Calculated properties

crystal; case; functional; remark; result
B-niobia; P substituting for Nb (P_Nb); DD-RSH-CAM; -; "distance from the P atom to its nearest neighbour, O (charge +4) 1.51 Å; displacement of the P atom from the lattice site (charge +4) 0.88 Å; distance from the P atom to its nearest neighbour, O (charge +2) 1.50 Å; displacement of the P atom from the lattice site (charge +2) 0.61 Å; distance from the P atom to its nearest neighbour, O (charge 0) 1.49 Å; displacement of the P atom from the lattice site (charge 0) 0.54 Å"
B4 zinc(II) oxide; H-Li pair (H_i–Li_Zn), charge 0, C3v symmetry, local vibrational mode: the highest of 5, mainly a stretch of O-H; DFT (r2SCAN); -; "isotope shift of the harmonic wavenumber (D in place of the defect's H) -1020.4 cm-1; harmonic H/D wavenumber ratio (D in place of the defect's H) 1.376; isotope shift of the harmonic wavenumber (¹⁸O in place of ¹⁶O at an O 0.97 Å from the defect's H) -11.6 cm-1"
methylated amorphous SiO2 (a model of SiOCH), with 2.8 Si-CH3 and 1.4 OH per nm², carrying the product of O-H* + Ru(PhEt)(Et-chd) → O-Ru(PhEt)(Et-chd·H)*; reaction Ru(PhEt)(Et-chd·H)* + H2 → RuH(PhEt)* + Et-chd·H2, 1.45 nm² cell; HSE06-D3(BJ)//r2SCAN+rVV10; "not checked against measurements; a higher saddle may lie on the way; a lower path may exist; an unconfirmed saddle; its electronic state is in doubt; one patch of a glass that a learned potential made; the slab may have a lower form"; "activation barrier (from the adsorbed state) 1.32 eV; transition-state energy (relative to the separated reactants) 1.25 eV"
hydroxylated (-111) face of monoclinic-phase HfO2 with singly coordinated OH at 2.3 nm⁻² and bridging OH at 2.3 nm⁻²; "band of the bend of OH bonded to two Hf (the lower in wavenumber of 2 such; 3 modes per cell), 1.3 nm² supercell"; rev-vdW-DF2; such values missed their lab check in r2SCAN+rVV10; harmonic wavenumber (intensity-weighted mean) 948 cm-1
clean Ge(001)-2×1 with −3.0% in-plane biaxial strain; reaction PH3(g) → PH2* + H* (dissociative adsorption) at the two atoms of one dimer (bare Ge and bare Ge), surface cell area 2.41 nm²; transition-state theory on HSE06-D3(BJ)//r2SCAN+rVV10; r2SCAN+rVV10 missed its lab check on barriers; "log10 of the rate of crossing the barrier in s⁻¹ (from the gas at 1 Torr, per free site, 300 °C) 3.0; log10 of the rate of crossing the barrier in s⁻¹ (from the gas at 1 Torr, per free site, 400 °C) 2.9; log10 of the rate of crossing the barrier in s⁻¹ (from the gas at 1 Torr, per free site, 500 °C) 2.8; log10 of the rate constant of crossing the barrier in s⁻¹ (from the adsorbed state, 300 °C) 3.8; log10 of the rate constant of crossing the barrier in s⁻¹ (from the adsorbed state, 400 °C) 5.1; log10 of the rate constant of crossing the barrier in s⁻¹ (from the adsorbed state, 500 °C) 6.0"
Sn2/Ti(0001); most stable structure that is 3D or stands on the surface; DFT (PBEsol); "the program warned about an electronic state; the slab's magnetism may be an artefact"; "shortest Sn-Sn distance within the cluster 2.72 Å; shortest distance to a surface Ti atom 2.57 Å; net Hirshfeld spin moment on the cluster 0.9 μB; adhesion energy against the free cluster frozen in this shape (positive if bound) 3.73 eV"
the gas-phase reaction SiCl3(acac) → SiCl3 + acac; acac: acetylacetonato; a collision-limit estimate on r2SCAN-D4//PBE0-D3(BJ); not checked against measurements; "log10 of an upper bound on the high-pressure rate constant in s⁻¹ (200 °C) -21.3; log10 of an upper bound on the high-pressure rate constant in s⁻¹ (300 °C) -13.9; log10 of an upper bound on the high-pressure rate constant in s⁻¹ (400 °C) -8.8"
gaseous Ge(SiH3); name: (silyl)germanium; r2SCAN-D4//ωB97X-D3(BJ); not checked against measurements; "vertical ionization energy 7.79 eV; adiabatic ionization energy 7.70 eV; vertical electron affinity 1.69 eV; adiabatic electron affinity 1.82 eV; anion vertical detachment energy 1.88 eV"
gas-phase dissociative ionization e⁻ + B(OMe) → B + OCH3⁺ (rearranged) + 2 e⁻; -; ωB97M-V//ωB97X-D3(BJ); not checked against measurements; thermochemical threshold energy at 0 K 13.48 eV
amorphous In-Ga-Zn oxide (In:Ga:Zn = 5:1:3); In atom (bonded to 6 O at 2.07 to 2.54 Å), defect-free, quenched sample 4; DFT (r2SCAN); "such values missed their lab check, which had only other elements; a learned potential made the glass; the sign means little, as η is near 1"; "quadrupole coupling C_Q of ¹¹⁵In 212 MHz; field-gradient asymmetry η 0.97"
β-Si3N4(0001) (NH2: 6.0 nm⁻², NH: 6.0 nm⁻²); "band of the N-H stretch of weakly hydrogen-bonded NH bonded to two Si (mixed with the antisymmetric N-H stretch of NH2 bonded to Hf and Si; one mode per cell) at the reacting site after the step N-H* + Hf(NMe2)4 → N-Hf(NMe2)3* + HNMe2, 1.5 nm² supercell"; rev-vdW-DF2; the product may have lower forms; mean length of the stretching bonds 1.022 Å
the gas-phase dissociative ionization e⁻ + NbF2 → NbF + F⁺ + 2 e⁻; -; CCSD(T)//ωB97X-D3(BJ); not checked against measurements; thermochemical threshold energy at 0 K 24.04 eV